Simulation summary

- MgO (Fm$\bar{3}$m, No. 225), substitutional Hg impurity at the Mg site, M$_{tot}$ = 1 μ_B at q = -1, M$_{tot}$ = 0 μ_B at q = -2: hybrid DFT (HSE06) transition level above valence band (-1/-2) 5.86 eV, transition level below conduction band (-1/-2) 0.68 eV
- cubic Sc2O3 (Ia-3), Zr on Sc's site, on the Sc site with 6 O neighbours at a mean 2.12 Å, net spin 0 μB at charge +1 and 1 μB at charge 0: hybrid DFT (HSE06) (remark: one charge is never the lowest (negative U); from an extrapolated curve; such barriers missed their lab check, and real ones can be far lower) classical capture barrier from the configuration-coordinate curves (electron capture at charge +1) 0.12 eV, Marcus capture barrier (electron capture at charge +1) 0.13 eV
- reaction Ir(EtCp)(CO)2* → Ir(EtCp)(CO)* + CO* on Ir(111) precovered with 5.6 NH per nm², 1.61 nm² surface supercell: r2SCAN+rVV10//rev-vdW-DF2 (remark: the same calculation in rev-vdW-DF2 missed its lab check on clean surfaces' barriers; the layer rearranges into a higher form than its reference, and a lower one may exist; an adsorbate's ring lies on the surface, and has nearly left its metal; the layer has a lower arrangement that the search missed; the barrier may be too high, as the path starts above the reactants' lowest state; the search may have missed a lower arrangement of the layer) activation barrier from the adsorbed reactant 1.19 eV
- an O dangling bond (backed by one Si) near the interface of SiO2 on 3C-SiC(001), 3.6 Å into the amorphous SiO2 from interface 1: hybrid DFT (HSE06) (remark: one site in one model) net spin moment (charge state 0) 1 μB, length of the O atom's shortest bond, to Si (charge state 0) 1.654 Å, intrinsic atomic orbital (IAO) charge of the O atom (charge state 0) -0.49 e, largest Hirshfeld spin of one atom, on O (charge state 0) 0.89 μB
- gaseous TiH2Br2: ωB97X-D3(BJ) dipole moment 0.24 D
- TiAlN$_{2}$ (I4$_{1}$/amd, No. 141), Be diffusion by exchange with a vacancy, alloy with ordered site occupancy, diffusing atom at a N lattice site, forming a pair with a missing N atom: optB86b-vdW on r2SCAN geometries (remark: the same calculation in r2SCAN missed its lab check; diffusion in real samples may be far faster) activation energy of diffusion with equilibrium vacancies (against N2) 5.60 eV
- a shorted capacitor of tetragonal (P4mm) PbZr0.5Ti0.5O3 (001) between Cr(001) electrodes, 17 cation planes thick, ending in (Zr,Ti)O2, ordered alloy, bcc Cr strained to fit the film, abrupt single-domain model, planes counted from the interface that the polarization points away from: r2SCAN+rVV10 (remark: not checked against measurements) density of states at the Fermi level in cation plane 7 1.3e-05 per eV per cation, density of states at the Fermi level in cation plane 8 5.9e-07 per eV per cation, density of states at the Fermi level in cation plane 9 7.4e-06 per eV per cation, density of states at the Fermi level in cation plane 10 1e-05 per eV per cation, density of states at the Fermi level in cation plane 11 0.00020 per eV per cation, density of states at the Fermi level in cation plane 12 0.00023 per eV per cation
- a-GaZnO (Ga:Zn = 1:1), Zn atom (bonded to 4 O and 1 H; to 4 O without the defect; 1.82 Å from the defect) at interstitial H (charge -1; as H on metal; nearest metals Zn at 1.6 Å, Zn at 1.8 Å, Ga at 2.9 Å, Zn at 3.2 Å and Zn at 3.3 Å): HSE06 on r2SCAN geometries (remark: such values missed their lab check; a learned potential made the glass; usually not the lowest form at this charge) quadrupole coupling C_Q of ⁶⁷Zn 7.6 MHz
- reaction SiBr$_{4}$(g) + SiHCl$_{3}$(g) → SiBr$_{3}$SiCl$_{3}$(g) + HBr(g): transition-state theory with Eckart tunneling on PW6B95-D3(BJ)//ωB97X-D3(BJ) (remark: not checked against measurements) log10 of the rate constant in cm³ molecule⁻¹ s⁻¹ (100 °C, high-pressure limit) -51.1, log10 of the rate constant in cm³ molecule⁻¹ s⁻¹ (200 °C, high-pressure limit) -43.4, log10 of the rate constant in cm³ molecule⁻¹ s⁻¹ (300 °C, high-pressure limit) -38.4, log10 of the rate constant in cm³ molecule⁻¹ s⁻¹ (400 °C, high-pressure limit) -34.8
- quartz-type GeO$_{2}$, vacancy on the O sublattice neighboring a substitutional Y impurity at the Ge site, q = 0, S = 1/2, approximately C1 symmetry: hybrid DFT (HSE06) (remark: this charge is never the stable one) net spin on all the Ge atoms 0.54 electrons, net spin on all the O atoms 0.46 electrons, net spin on all the Y atoms 0.00 electrons
- amorphous HfO2 with 6.7 OH per nm², then modified (added HCl: 0.8 per nm²), recoil ejection of H2O from the surface, kick along the outward normal to the group H2O as a whole, which has 1 O-Hf bond to the surface and whose O lies 0.73 Å below the highest atom, 1.19 nm² cell at 0 K, one trajectory after a recoil of 1.911 eV: r2SCAN molecular dynamics (remark: may be off, as the trajectory didn't conserve energy well; a learned potential made the glass) magnetic moment within the H2O's atomic spheres (at 11.8 fs) 0.00 μB, magnetic moment within the H2O's atomic spheres (at 26.8 fs) 0.00 μB, magnetic moment within the H2O's atomic spheres (at 46.3 fs) 0.00 μB, magnetic moment within the H2O's atomic spheres (at 68.8 fs) 0.00 μB, magnetic moment within the H2O's atomic spheres (at 95.8 fs) 0.00 μB, magnetic moment within the H2O's atomic spheres (at 127.3 fs) 0.00 μB
- hydroxylated wurtzite ZnO(0001), with 5.6 bridging OH per nm², reaction O-H* + SiCl4 → O-SiCl3* + HCl (first ligand exchange), 1.08 nm² surface cell: rev-vdW-DF2//r2SCAN+rVV10 (remark: not checked against measurements; the polar slab has an unscreened field) adsorption energy before reaction (negative if bound) -1.62 eV, reaction energy (from the separated reactants to the separated products, at the best site found) -1.11 eV